Within HSE06 on r2SCAN+rVV10 geometries, an α-In2Se3-type monolayer of AlInSeTe2 (Te-Al-Se-In-Te from the bottom) (relaxed from a polar start, fourfold metal below and sixfold above) (remark: not checked against measurements) is found to have a vertical 2D polarization (up is positive) of -10.14 pC/m and a vacuum-to-vacuum electrostatic potential step (top minus bottom) of -1.145 V.